DFT results

compound, space group, method, remark, result
ScAuCaSe3, #11, r2SCAN, -, mean Ca Bader volume 14.0 Å^3; mean Au Bader volume 21.7 Å^3; mean Sc Bader volume 10.8 Å^3; mean Se Bader volume 30.1 Å^3
Y(TeO3)F, P21/m, r2SCAN, -, E_form -2.66 eV per atom
MnMg2K3F9, #164, r²SCAN+U, -, magnesium electric field gradient (Vzz) 0.057 ×10²¹ V/m²; magnesium electric field gradient (EFG) asymmetry parameter 0.00; unsigned quadrupole coupling constant (QCC) of Mg 0.275 MHz; highest Mg NQR frequency 0.082 MHz; manganese electric field gradient (Vzz) -0.41 ×10²¹ V/m²; manganese electric field gradient (EFG) asymmetry parameter 0.00
TaCrPdO6, #102, r²SCAN+U, -, mean Pd Bader volume 10.9 Å^3; mean Cr Bader volume 7.6 Å^3; mean Ta Bader volume 9.0 Å^3; mean O Bader volume 11.6 Å^3
CrMnCuS4, #74, r2SCAN, -, C44 48.0 GPa; C55 49.1 GPa; C66 37.6 GPa
HfZrNiRh, F-43m, r2SCAN, -, average Bader charge of Hf 1.49 e; average Bader charge of Zr 1.51 e; average Bader charge of Ni -1.13 e; average Bader charge of Rh -1.87 e
C12H10CoN4O6V2, #2, HSE06, -, calculated Eg 3.09 eV
Zn4NiTi5, #123, r2SCAN, -, E_form -0.26 eV per atom
IrCoTiZr, #216, r2SCAN, -, color coordinate L* 74; CIELAB a* -2; b* coordinate in CIELAB colour space -2; C*ab 3
Bi4Ag3CaBa2, #115, r²SCAN+rVV10, "metallic, and in good metals electrons carry most of the heat", Pugh's ratio B/G 2.25; longitudinal wave velocity 3.04 km/s; vt 1.61 km/s; average speed of sound 1.79 km/s; Debye temperature TD 171 K; minimum lattice thermal conductivity 0.36 W/(m K)
MoWTa, #107, r2SCAN, -, color coordinate L* 78; CIELAB a* 2; b* coordinate in CIELAB colour space 0.00; C*ab 2
C10H12AgN5O3, #15, r²SCAN+rVV10 shifted to the HSE06 gap, -, "absorption threshold for vertical transitions at α = 1 μm⁻¹ 3.97 eV; calculated absorption onset relative to the band gap 0.00 eV; absorption threshold for vertical transitions at α = 10 μm⁻¹ 4.01 eV; direct optical absorption coefficient α at λ = 589 nm 0.00 per μm; ideal solar cell efficiency η (thickness L = 0.5 μm, direct absorption) 0.0 %"
potassium triniobate (KNb3O8), #63, r2SCAN, -, mean K Bader volume 20.9 Å^3; mean Nb Bader volume 9.7 Å^3; mean O Bader volume 16.0 Å^3
K3Y2USe6, C2/m, r²SCAN+rVV10, -, effective density of states in the valence band at 300 K 5.4e+20 cm⁻³; splitting between the top valence band and the next same-spin band 0.00 eV; energy separation between the spin-up and spin-down valence-band maxima 2.10 eV
Ni5Ge2, #66, r2SCAN, -, Ni 3d contribution to N(EF) in states per eV per Ni atom 0.72; Ge 4s contribution to N(EF) in states per eV per Ge atom 0.060; Ge 4p contribution to N(EF) in states per eV per Ge atom 0.28
Rb4B9S9, #2, r2SCAN, -, electron DOS mass mde 2.6 m0; effective DOS Nc (T = 300 K) 1.1e+20 cm⁻³; spacing of the two lowest CBs 0.04 eV; hole eff. mass 7.4 m0; hole density-of-states effective mass 8.2 m0; effective density of states in the valence band at 300 K 5.8e+20 cm⁻³
PdIrLa2, #38, r2SCAN, -, C44 16.8 GPa; C55 38.0 GPa; C66 25.0 GPa
Mo3Co2Cs2O12, #19, r²SCAN+U, -, volume 16.9 Å³/atom
Ba3Rh(CN)3, P63/m, r2SCAN, -, hole effective mass mh* in the (001) plane 3.1 m0; hole effective mass along the c axis 0.87 m0
C23H14Br2O, P-1, r²SCAN+rVV10 shifted to the HSE06 gap, -, long-wavelength limit of the optical refractive index n∞ 1.91; optical dielectric constant 3.64; refractive index at a wavelength of 589 nm 2.00; optical anisotropy Δn in the long-wavelength limit 0.377; birefringence value (Δn) at λ = 589 nm 0.467; Abbe's number 12
C11H18BNO5, #4, r²SCAN+rVV10 shifted to the HSE06 gap, -, "absorption threshold for vertical transitions at α = 1 μm⁻¹ 5.09 eV; calculated absorption onset relative to the band gap 0.09 eV; absorption threshold for vertical transitions at α = 10 μm⁻¹ 5.27 eV; direct optical absorption coefficient α at λ = 589 nm 0.00 per μm; ideal solar cell efficiency η (thickness L = 0.5 μm, direct absorption) 0.0 %"
Ca4AsNSe, I4mm, r2SCAN, -, hole effective mass mh* in the (001) plane 0.56 m0; hole effective mass along the c axis 1.1 m0
Ir5CaP2, #71, r2SCAN, -, mean Ca Bader volume 12.1 Å^3; mean Ir Bader volume 17.5 Å^3; mean P Bader volume 12.1 Å^3
Na2PbB2O6, #148, r2SCAN, -, me* in the ab plane 0.63 m0; electron m* (∥ c) 0.80 m0